DFT results

Crystal & Symmetry & Case & Method & Remark & Result \\
\hline
CF2 adsorbed on germanium (100)-(2×1) with one SH and one H on every dimer, the SH groups lined up on the same side of the row & - & intact molecule, surface coverage 0.78 nm^-2 & ωB97M-V//r²SCAN+rVV10 & not checked against measurements; at best metastable, as a reacted form is lower in r2SCAN+rVV10 & adsorption energy (negative if bound) -0.12 eV \\
the reaction CH3CH2CH3* → CH3CH2CH2* + H* on Al-terminated Ni2Al3(10-11) & - & - & harmonic transition-state theory on r²SCAN+rVV10//rev-vdW-DF2 & the same calculation in rev-vdW-DF2 missed its lab check on barriers & log10 of the forward rate constant in s⁻¹ (200 °C) 1.0; log10 of the forward rate constant in s⁻¹ (300 °C) 2.9; log10 of the forward rate constant in s⁻¹ (400 °C) 4.2; log10 of the backward rate constant in s⁻¹ (300 °C, per site at unit coverages) -1.4; log10 of the reaction probability per collision from the gas (300 °C) -9.4 \\
hafnium diboride & P6/mmm & substitutional Zn on the Hf site, chemical potentials bounded by the elemental phases or spontaneous vacancy formation, competing compounds not considered & optB86b-vdW on r²SCAN geometries & not checked against measurements; may not be converged with the cell's size & solution energy (Hf-rich, Zn from bulk Zn) 4.59 eV; solution energy (B-rich, Zn from bulk Zn) 1.47 eV \\
parallel bilayer of MgBr2 midway between AbC AbC and AbC BcA stacking & - & stacking sequence read from the bottom up, capital letters denote anions & DFT (LDA) & not checked against measurements & energy relative to AbC AbC stacking 11.07 meV per unit cell; interlayer spacing between the facing atomic planes 3.260 Å \\
pristine (100) facet of TiN & - & one impact of a neutral 50 eV Ar atom, along the surface normal, projectile path 0.63 Å from N at the top and 1.49 Å from Ti 0.2 Å down from the top, 0 K slab, depths from the highest atom of the host, negative above it & r²SCAN molecular dynamics & one trajectory, not a mean & kinetic energy of the slab (at 0.8 fs) 0.00 eV; kinetic energy of the slab (at 5 fs) 0.00 eV; kinetic energy of the slab (at 9.2 fs) 0.00 eV; kinetic energy of the slab (at 13.4 fs) 0.11 eV; kinetic energy of the slab (at 17.9 fs) 1.81 eV; kinetic energy of the slab (at 23.3 fs) 8.03 eV \\
amorphous indium gallium zinc oxide with an atomic ratio of In:Ga:Zn = 1:2:1 & - & In atom (bonded to 4 O; 3.83 Å from the defect) at an O vacancy holding one H (charge +1; as H on metal; the missing O was bonded to 1 In and 2 Ga; nearest metals Ga at 1.6 Å, Ga at 2.8 Å, In at 2.8 Å, In at 2.9 Å and Zn at 3.2 Å) & DFT-r2SCAN & such values missed their lab check, which had only other elements; a learned potential made the glass & quadrupole coupling C_Q of ¹¹⁵In 201 MHz; field-gradient asymmetry η 0.68 \\
(101)-oriented alpha-cristobalite SiO2 with 4.9 Q3 Si-OH surface sites per nm² & - & gain peak (mostly the O-H stretch of weakly hydrogen-bonded OH bonded to Si) in the infrared difference spectrum (after less before, reacting groups only, field normal to the surface, 20 cm-1 line width) of the step O-H* + SiH2I2 → O-SiH2I* + HI, cell area 1.6 nm² & r²SCAN+rVV10 & not checked against measurements; the product may have lower forms & infrared intensity gained (per cell, as that of one line of the same height) 110 km/mol \\
Al3 N4 Y1 & Cm & substitutional Re on the Al site, ordered alloy, Wyckoff position 2a, coordinated by 4 N at an average distance of 1.96 Å & DFT-r2SCAN & - & distance from the Re atom to its nearest neighbour, N (charge -2) 2.02 Å; displacement of the Re atom from the lattice site (charge -2) 0.69 Å \\
OH/Si(111) at 1 ML coverage (one OH atop each surface Si) & - & band of the O-H stretch of OH bonded to Si (3 modes per cell) at the reacting site after the step O-H* + SiMe3(NMe2) → O-SiMe3* + HNMe2, cell area 1.2 nm² & rev-vdW-DF2 & an idealized termination; the product may have lower forms & harmonic wavenumber (intensity-weighted mean) 3619 cm-1 \\
bare Cu(111) & - & Cl atom (bonded to Al, and to Cu of the surface; Cl-Al 2.17 Å, Cl-surface Cu 2.56 Å; one of 2 alike) of intact adsorbed Al2Cl6, coverage 1.14 per nm² & r²SCAN ΔSCF on r²SCAN+rVV10 geometries & not checked against measurements; partly dissociated, with a bond stretched by over 18%; at best metastable, as a reacted form is lower & core-level Cl 2p3/2 binding-energy shift (relative to Cl bonded to Al in gaseous Al2Cl6, after adding the adsorbate-free surface's work function) -2.06 eV; initial-state part of the Cl 2p3/2 shift (relative to Cl bonded to Al in gaseous Al2Cl6, after adding the adsorbate-free surface's work function) 0.44 eV; final-state (screening) part of the Cl 2p3/2 shift (relative to Cl bonded to Al in gaseous Al2Cl6, after adding the adsorbate-free surface's work function) -2.50 eV \\
MgZn3Se4 & P-43m & Pt on Zn's site, an ordered alloy, with the pure elements as reservoirs & r²SCAN with HSE06 band edges & not checked against measurements & formation energy with Fermi level in mid gap 3.01 eV; most stable charge with Fermi level in mid gap 0.00 e \\
gas-phase ligand exchange between WO2Cl2 and GeH4 to form WH(O)2Cl and GeH3Cl & - & - & ωB97X-D3(BJ) & - & W-H distance (new bond in the first product) 1.72 Å; W-H Mayer bond order (new bond in the first product) 0.97; Hirshfeld charge on the W in the first product 0.77 e; Ge-Cl distance (new bond in the second product) 2.15 Å; Ge-Cl Mayer bond order (new bond in the second product) 1.01; Hirshfeld charge on the Ge in the second product 0.33 e \\
SiO2/Si0.75Ge0.25(001) system with the in-plane lattice parameter fixed to that of Si & - & Si atom (bonded to 3 Si at 2.35 to 2.43 Å; 2.0 Å from the defect's centre; 6.6 Å into the Si0.75Ge0.25 from the interface) at a Ge vacancy (charge -1; spin moment 1 μB; 7.7 Å into the Si0.75Ge0.25 from the interface) in a stack & HSE06 ΔSCF & atoms' shifts narrowly missed their lab check; one small model of the interface; the alloy is an ordered stand-in; the mean of any spin-split line; the frozen core made Si's shifts 12% too large in test molecules & core-level Si 2p binding-energy shift (relative to the same atom without the defect) -0.60 eV \\
monoclinic hafnium dioxide & P21/c & substitutional Pb on the Hf site, charge -1, spin 1/2, about C1 symmetry, nucleus: O with 3 Hf at 2.12 to 2.19 Å and 1 Pb at 2.30 Å, 2.3 Å from the atom with the most spin & DFT-HSE06 & this charge is never the stable one & principal ¹⁷O hyperfine value (smallest in size) -57.7 MHz; principal ¹⁷O hyperfine value (middle in size) -57.9 MHz; principal ¹⁷O hyperfine value (largest in size) -108 MHz; core-polarization part of the isotropic ¹⁷O hyperfine coupling 13.2 MHz \\
amorphous indium gallium zinc oxide with an atomic ratio of In:Ga:Zn = 3:1:1 & - & O atom (neighbours Ga at 2.04 Å (which has 5 O), In at 2.14 Å (5 O), Zn at 2.18 Å (4 O), In at 2.29 Å (6 O); 2.96 Å from the defect) at an O vacancy (charge +2; the missing O was bonded to 4 In; nearest metals In at 2.2 Å, In at 2.6 Å, In at 2.7 Å, In at 3.1 Å and In at 3.6 Å), 1 eV line broadening, absolute energy scale set by the measured peak of ZnO & LAK with a full core hole on r²SCAN geometries & such values missed their lab check; a learned potential made the glass & onset of the O K-edge absorption (where the cross-section reaches 0.25 Mb) 531.51 eV; centroid of the O K-edge absorption (over 528 to 548 eV) 537.97 eV; peak energy of the O K-edge absorption (1st of 3 peaks) 533.7 eV; peak energy of the O K-edge absorption (2nd of 3 peaks) 536.9 eV; peak energy of the O K-edge absorption (3rd of 3 peaks) 543.7 eV \\
4H-silicon carbide & - & pair made of F at an interstitial site and substitutional F on the C site, at the k site of C, total magnetic moment 0 μ_B for q = +2 and 1 μ_B for q = +1 & DFT-r2SCAN & such values missed their lab check & relaxation energy (charge +2, from the geometry of charge +1) 0.16 eV; Huang Rhys factor (charge +2, from the geometry of charge +1) 2.2; effective phonon energy (charge +2, along the +2/+1 configuration coordinate) 53 meV; relaxation energy (charge +1, from the geometry of charge +2) 0.16 eV; Huang Rhys factor (charge +1, from the geometry of charge +2) 2.1; effective phonon energy (charge +1, along the +2/+1 configuration coordinate) 51 meV \\
amorphous oxide of In and Ga in the atomic ratio 1:2 & - & Ga atom (bonded to 5 O at 1.89 to 1.99 Å), sample 5, generated by quenching, no defect introduced & HSE06 on r²SCAN geometries & such values missed their lab check; a learned potential made the glass & quadrupole coupling C_Q of ⁷¹Ga -11.5 MHz \\
pristine α-Al2O3(1-102) & - & ordered monolayer of the carboxylic acid C7H6O2 (R-COOH → RCOO* + H*, R = phenyl, H* on a surface anion), 2.74 × 10¹⁴ molecules/cm², 2 per cell & r²SCAN+rVV10 on rev-vdW-DF2 geometries & not checked against measurements & reaction energy per molecule (from the uncoated surface and the gas, negative if favourable) -3.41 eV \\
A-lanthanum(III) oxide & - & pair made of an O vacancy and substitutional Si on the La site, charge +2, spin 1/2, on the O site with 6 La at a mean 2.73 Å, about Cs symmetry, nucleus: La with 6 O at 2.35 to 2.71 Å, with the most spin & DD-PBE0 on HSE06 geometries & - & net spin on the atom (in its Voronoi cell) 0.194 electrons \\
clean (0001) surface of cobalt & - & surface Co atom (bonded to 9 Co, and to Cl of the adsorbate; 0.1 Å above the adsorbate-free surface's top heavy atom; one of 3 alike) beside the adsorbed product of the step MoO2Cl2 → MoO2Cl* + Cl*, adsorption density 1.19 nm⁻² & RPBE ΔSCF on r²SCAN+rVV10 geometries & its lab check passed, but had no case like this; the product may have lower forms; about the mean of a spin-split line & core-level Co 2p3/2 binding-energy shift (relative to the substrate's own line) -0.21 eV \\
wurtzite AlN & P63mc & C on N's site next to Sc on Al's site, charge +3, C1 symmetry, atom: the defect's C, with 1 N, 2 Al and 1 Sc as neighbours & DFT-r2SCAN & - & single-atom (Einstein) wavenumber (stiffest axis, with all other atoms held) 902 cm-1; single-atom (Einstein) wavenumber (middle axis, with all other atoms held) 669 cm-1; single-atom (Einstein) wavenumber (softest axis, with all other atoms held) 428 cm-1 \\
Ru-site P at the commensurate RuAl(110)/TiN(111) heterointerface, N-terminated on the TiN side & - & solute coverage 1 atom per 1.64 nm², 13:21 coincidence cell, 11.3° rotation, TiN strained 1.7% and -1.2% & DFT-PBEsol & the same calculation in r2SCAN missed its lab check; an idealized interface, with no sites tried inside the TiN & Rice-Wang change in the work of separation per solute atom (negative if embrittling) (solute on the TiN fracture surface) -1.43 eV \\
an O vacancy near the interface of HfO2 on GaAs(110) & - & 5.4 Å into the amorphous HfO2 from interface 1, the upper (110) face of GaAs against HfO2, at a site bonded to 3 Hf, Fermi level at the VBM of GaAs, against O2 molecules & DFT-HSE06 & one site in one model; not converged with the cell's size; a lower structure may be missing; not checked against measurements & formation energy (charge +2) 4.29 eV \\
zinc-blende GaSb & F-43m & Sb on Ga's site, charge +2, atom: Ga with 4 Sb at 2.64 to 2.68 Å, 4.4 Å from the defect & HSE06 ΔSCF on r²SCAN geometries & such values missed their lab check, which had only other elements; one k-point can split like atoms by about 0.3 eV & core-level Ga 2p binding-energy shift (relative to the perfect crystal) 0.43 eV \\
β-Si3N4(0001) with 6.0 NH2/nm² and 6.0 NH/nm² & - & band of the N-H stretch of weakly hydrogen-bonded NH bonded to Ru and Si (one mode per cell) at the reacting site after the step N-H* + Ru(EtCp)(dmpd) → N-Ru(EtCp)* + Hdmpd (dmpd = 2,4-dimethylpentadienyl), cell area 1.5 nm² & DFT-PBEsol & not checked against measurements; the product may have lower forms; rough, from few k-points & infrared intensity (per cell, summed over both in-plane directions) 67 km/mol \\
bare Al(111) & - & Cl atom (in Cl5Si2; bonded to Si; one of 4 alike) of reacted Si2Cl6 (split into Cl5Si2 (on Al) and Cl (on Al)), coverage 0.91 per nm² & r²SCAN ΔSCF on r²SCAN+rVV10 geometries & not checked against measurements; other products may be lower; a charge-transfer final state, so the main line may lie higher & core-level Cl 2p3/2 binding-energy shift (relative to Cl bonded to Si in gaseous Si2Cl6, after adding the adsorbate-free surface's work function) -2.46 eV; final-state (screening) part of the Cl 2p3/2 shift (relative to Cl bonded to Si in gaseous Si2Cl6, after adding the adsorbate-free surface's work function) -1.51 eV \\
Al1 C1 Ta2 & P63/mmc & substitutional Sn on the Ta site & PBEsol on r²SCAN geometries & not checked against measurements & solution energy (against bulk Sn and bulk Ta) 4.05 eV \\
an O vacancy near the interface of amorphous SiO2 on β-Ga2O3(-201) & - & 5.7 Å into the amorphous SiO2 from interface 1, at a site bonded to 2 Si & HISS & one site in one model; shallow levels aren't counted & stable charge with the Fermi level at the VBM of β-Ga2O3 2 e; stable charge with the Fermi level at the CBM of β-Ga2O3 0.00 e \\
amorphous oxide of Ga and Zn in the atomic ratio 1:5 & - & O atom (neighbours Zn at 1.97 Å (which has 4 O), Zn at 2.03 Å (4 O), Zn at 2.03 Å (4 O), Zn at 2.12 Å (4 O); 2.58 Å from the defect) at interstitial H (charge -1; as H on metal; nearest metals Zn at 1.5 Å, Zn at 2.0 Å, Zn at 2.7 Å, Zn at 2.8 Å and Zn at 3.0 Å) & LAK ΔSCF on r²SCAN geometries & not checked against measurements; a learned potential made the glass; usually not the lowest form at this charge; without the cell's charged background, about 0.2 eV higher per unit of positive charge & core-level O 1s binding-energy shift (relative to its element's mean in the defect-free film) -0.61 eV \\
InGaZnO4 in a low-density amorphous state at 5.53 g/cm³ & - & O atom (neighbours Ga at 2.01 Å (which has 4 O), In at 2.08 Å (3 O), In at 2.16 Å (5 O), In at 2.16 Å (5 O); 4.01 Å from the defect) at an O vacancy holding one H (charge 0; as H on metal; the missing O was bonded to 2 In, 1 Ga and 1 Zn; nearest metals Ga at 1.8 Å, In at 2.0 Å, In at 2.5 Å, Zn at 2.6 Å and In at 3.2 Å) & DFT-r2SCAN & a learned potential made the glass; this form is never the stable one in HSE06 & net s spin on the atom (in its PAW sphere) 0.007 electrons; net p spin on the atom (in its PAW sphere) 0.071 electrons \\
the reaction Al(CH3CH(CH2)CH3)2Cl* → Al(CH3CH(CH2)CH3)Cl* + CH3CH(CH2)CH3* on Al/Cu-terminated η2-CuAl(001) (axes b < c < a) & - & - & rev-vdW-DF2 & this method missed its lab check; no saddle was found on the path & energy of the proposed path's top above the adsorbed reactant 0.15 eV; energy of the proposed path's top relative to the gas-phase reactant -1.81 eV \\
an O vacancy near the interface of amorphous La2O3 on amorphous SiO2 & - & 1.5 Å into the amorphous SiO2 from interface 2, at a site bonded to 1 La + 2 Si & DFT-HSE06 & one site in one model & net spin moment (charge state +1) 1 μB; shortest distance across the vacancy, Si-La (charge state +1) 3.31 Å; largest Hirshfeld spin of one atom, on Si (charge state +1) 0.59 μB \\